| Compound | Symmetry | Case | Method | Remark | Result |
|---|---|---|---|---|---|
| clean (001)-oriented C54 TiSi$_2$ surface | - | C atom (bonded to H and 2 C; one of 4 alike) of intact adsorbed CoCp2, adsorbed at a surface density of 0.64 × 10¹⁴ per cm² | RPBE ΔSCF on r2SCAN+rVV10 geometries | not checked against measurements; the thin slab distorts; the surface is metastable, as it has a lower form; partly dissociated, with a bond stretched by over 18%; a charge-transfer final state, so the main line may lie higher | C 1s BE shift from C with 4 bonded H neighbors in CH$_4$ vapor (WF of the adsorbate-free surface added) -3.47 eV |
| monoclinic HfO2 | P21/c | C on O's site next to Sn on Hf's site, charge +2, at a 3-fold site of O, C1 symmetry, local vibrational mode: the 3rd highest of 3 | PBEsol at r2SCAN's lattice | its lab check passed, but had no case like this | vibrational frequency in the harmonic approximation 887 cm-1 |
| MoCp(CO)2(NO) adsorbed on Mo(111) | - | - | RPBE//rev-vdW-DF2 | the same calculation in rev-vdW-DF2 missed its lab check on binding energies | harmonic-oscillator adsorption free energy at 10 Pa, 200 °C -1.14 eV; harmonic-oscillator adsorption free energy at 10 Pa, 300 °C -0.80 eV; harmonic-oscillator adsorption free energy at 10 Pa, 400 °C -0.47 eV |
| α-quartz SiO2 | P3221 | As on Si's site next to P on Si's site, charge -1, spin 1/2, about C1 symmetry, nucleus: O with 2 Si at 1.61 to 1.64 Å, 3.19 Å from the atom with the most spin | HSE06 | this charge is never the stable one | PAW-sphere p spin population of the atom 0.014 electrons |
| amorphous In-Ga-Zn-O (In:Ga:Zn = 1:1:2) | - | O atom (bonded to 2 In and 2 Zn; 3.44 Å from the defect) at interstitial H (charge -1; as H on metal; nearest metals Zn at 1.6 Å, Zn at 1.9 Å, Zn at 2.6 Å, Ga at 2.8 Å and Zn at 3.2 Å) | r²SCAN | not checked against measurements; a learned potential made the glass; usually not the lowest form at this charge; without the cell's charged background, about 0.2 eV higher per unit of positive charge; with the core hole its sign may differ | O 1s XPS binding energy shift (initial-state approximation) referenced to the mean of all O sites in the defect-free film 0.35 eV; O 1s BE shift (initial state only, same atom, defective minus pristine) 0.24 eV |
| third intermediate in the aqueous cleavage of the Si-O bond of Si(NH2)3-OSiH3 (a cluster model of silicon oxynitride) by water | - | 3 further explicit waters, in pure water, associative path; at this point: adduct | B3LYP-D4/C-PCM | - | silicon–oxygen separation along the bond to the leaving group 1.672 Å |
| amorphous Al2O3 with 7.2 OH per nm² | - | reaction O-H* + AlMe2(OiPr) → O-AlMe2* + iPrOH (AlMe2(OiPr) = isopropoxodimethylaluminium) at a full inhibitor layer of acetylacetone (enol) (bound by Hacac + OH* → C5H7O2* + H2O; 3.6 per nm²), less one molecule per cell,, 1.11 nm² cell | rev-vdW-DF2//r2SCAN+rVV10 | not checked against measurements; one patch of a glass that a learned potential made; the slab has a lower form | ΔE, separated reactants → separated products -0.73 eV |
| +2 charge state of the peroxide created when holes self-trap in amorphous InGaZnO$_4$ with its density lowered to 5.53 g/cm³ | - | on atoms up to a few Å from a valence-band-edge O atom initially bound to Ga at 1.82 Å, Zn at 2.03 Å and In at 2.05 Å | DD-PBE0 | a learned potential made the glass; not checked against measurements, and a related check on crystals missed; one site in one model | E$_{CBM}$ - E(2+/0) 2.03 eV; E(2+/0) - E$_{VBM}$ 1.68 eV |
| h-boron nitride | - | substitutional La on the B site | HSE06 | this charge state isn't settled | nearest-neighbor La-N distance (charge state -2) 2.31 Å; Δr(La) from the lattice site, q = -2 1.27 Å |
| ordinary germanium-germanium bond near the boundary between nitridated GeO$_2$ and the Ge(001) surface | - | 1.1 Å into the Ge from interface 2, total charge +1, reaction: Ge-H-Ge → Ge-Ge + H on a nearby anion | HSE06 | one path at one site in one model; not checked against measurements | activation energy of the forward reaction 1.77 eV |
| MoP | P-6m2 | H migration by the interstitial mechanism | r2SCAN+rVV10 on rescaled r2SCAN geometries | not checked against measurements | migration barrier for 3D diffusion without ZPE correction 1.75 eV; ZPE-corrected 3D migration barrier (ZPE from r2SCAN) 1.77 eV |
| the reaction RuCl4* → RuCl3* + Cl* on Ru/Si-terminated CsCl-type RuSi(110) | - | - | harmonic transition-state theory on r2SCAN+rVV10//rev-vdW-DF2 | the same calculation in rev-vdW-DF2 missed its lab check on barriers; may be bound too weakly, as this method favours another spin; further bonds break past the saddle | log10 k$_f$(200 °C) in s⁻¹ 9.6; log10 k$_f$(300 °C) in s⁻¹ 10.3; log10 k$_f$(400 °C) in s⁻¹ 10.7; base-10 logarithm of the per-site reverse rate constant in s⁻¹ at 300 °C and unit coverages 10.3; log10 of the probability of reaction per surface impingement from the gas at 300 °C 0.0 |
| adsorbed SiFI on Ni–Si-terminated NiSi(010) (lattice constants ordered b < a < c) | - | - | optB88-vdW//rev-vdW-DF2 | the same calculation in rev-vdW-DF2 missed its lab check; some starts fell apart, so it may be short-lived | reaction energy of formation from gaseous HF, SiH$_4$, HI and H$_2$ -3.33 eV |
| formation of the Y(NH$_2$)$_2$⁺/NH$_2$⁻ ion pair in electron collisions with free Y(NH$_2$)$_3$ molecules | - | - | B2GP-PLYP-D3(BJ)//ωB97X-D3(BJ) | not checked against measurements | 0 K thermochemical threshold energy 9.00 eV |
| HfO$_2$ in the tetragonal P42/nmc phase with 12.5% titanium substitution on the cation sublattice | - | in-plane cell vectors of the polar phase's (001) plane scaled by -2% biaxial strain, own orientation of lowest energy, one special quasi-random Hf$_{28}$Ti$_4$O$_{64}$ cell | r2SCAN+rVV10 | the tetragonal cell is distorted, and is tetragonal only on average | mean q$_B$(Ti) 2.34 e; mean q$_B$(Hf) 2.73 e; mean q$_B$(O) -1.34 e |
| fluorinated beta-Ga$_2$O$_3$(010), 11.6 F/nm² | - | reaction Ga* + 3 F* + 2 iPrOH(g) → Ga vacancy + GaF(OiPr)2(g) + 2 HF(g) at a top Ga atom (originally bonded to 3 F and 2 O), surface area of 1.37 nm² per cell | HSE06-D3(BJ)//r2SCAN+rVV10 | r2SCAN+rVV10 missed its lab check on which materials etch; the surface is metastable, as it has a lower form | overall ΔE per removed atom 4.71 eV |
| an O vacancy near the interface of nitrided SiO2 on the polar faces of 4H-SiC | - | 2.0 Å into the amorphous SiO2 from interface 1, the Si face, (0001), of 4H-SiC against nitrided SiO2, at a site bonded to 2 Si | HSE06 | one site in one model | total spin moment in charge state +1 1 μ_B; minimum Si–Si distance across the vacancy (q = +1) 4.28 Å; highest Hirshfeld atomic spin density, on Si, q = +1 0.61 μ_B |
| O vacancy near the a-HfO$_2$/monolayer-WSe$_2$ interface | - | HfO$_2$ (amorphous), 2.0 Å in from interface 2, site with hafnium coordination 3, μ$_e$ at the valence band top of WSe$_2$ (monolayer), energy referred to O$_2$ molecules | r2SCAN+rVV10 | one site in one model; a lower structure may be missing; not checked against measurements | defect formation energy E$_f$ for q = +2 3.43 eV |
| gas-phase dissociation CuCp(OH2) → Cu(OH2) + Cp | - | - | r2SCAN-D4//ωB97X-D3(BJ) | not checked against measurements | D_0 2.93 eV |
| gas-phase reaction SnMe3(acac) → SnMe3 + acac | - | acac: acetylacetonato | PBE0-D3(BJ) | not checked against measurements | DH_298 (bond dissociation enthalpy) 306.3 kJ/mol; reaction entropy ΔS$_r$ (298 K, 1 bar) 193 J/(mol K) |
| anatase titania | I4$_1$/amd, No. 141 | substitutional Al on the Ti site, charge +1, spin 1, about Cs symmetry, nucleus: Al with 6 O at 1.87 to 2.06 Å, part of the defect, 1.98 Å from the atom with the most spin | DD-PBE0 on HSE06 geometries | a lower, rearranged state exists | spin density integrated over the atom's Voronoi cell -0.011 electrons |
| HfCl$_4$ on OH/H-terminated Ge(100)-(2×1), one of each per dimer, with the OH groups all on one side of the dimer row | - | adsorbed as the whole molecule, 0.78 per square nanometre | ωB97M-V//r2SCAN+rVV10 | not checked against measurements; at best metastable, as a reacted form is lower in r2SCAN+rVV10 | adsorption energy E$_{ads}$ (negative = exothermic) -1.87 eV |
| a shorted capacitor of wurtzite Al0.67Sc0.33N (0001) between Ti-ended TiN(111) electrodes | - | 8 cation planes thick, ordered alloy with zigzag chains of the rarer cation, rock-salt TiN strained to fit the film, abrupt single-domain model, with 1 N added for each outermost cation at its top interface, polarized toward the top interface, at the interface that the polarization points away from | r2SCAN+rVV10 | not checked against measurements; the electrode is strained by up to 5.6% | interfacial separation (outermost film cations to first electrode plane) 2.46 Å; buckling of the interfacial electrode plane 0.08 Å; σ$_{Bader}$ (electrode half next to the interface) 6.01 e/nm²; mean Bader charge q$_{Bader}$ of the film's outermost N -2.18 e; signed distance from the film's outermost cation plane to its outermost nitrogen atom (outward positive) 0.86 Å |
| a shorted capacitor of polar (Pca21) Hf0.5Zr0.5O2 (111) between Ir(111) electrodes | - | 6 cation planes thick, ordered alloy, fcc Ir strained to fit the film, abrupt single-domain model, polarization counted from cubic fluorite, at the interface that the polarization points away from | r2SCAN+rVV10 | not checked against measurements | interfacial O–Ir contact density (O in the film, Ir in the electrode) 8.8 per nm²; shortest distance from a film oxygen atom to an electrode iridium atom 1.98 Å; mean contact distance between the film's oxygen and the electrode's iridium atoms 2.14 Å; interfacial Hf–Ir contact density (Hf in the film, Ir in the electrode) 15.5 per nm²; shortest distance from a film hafnium atom to an electrode iridium atom 2.99 Å; mean contact distance between the film's hafnium and the electrode's iridium atoms 3.45 Å |